Simulation summary

With rev-vdW-DF2, we obtain for CH$_2$C(C)CH* + O* -> CHC(C)CH* + OH* on Mo (111) (remark: not checked against measurements) a Δ$_r$E for separately adsorbed species of 0.44 eV.